Computed values

K2CdO2 (Pbcn), (100) surface
functional: r2SCAN
surface energy: 0.41 J/m²

(101) CuAuInGaSe4 surface (I-4)
functional: r2SCAN+rVV10
surface energy: 0.40 J/m²

(210) B20 CrGe surface
functional: PBEsol
surface energy: 1.90 J/m²

(001) Cu2Sn surface (P4/nmm)
functional: r2SCAN
surface energy: 0.74 J/m²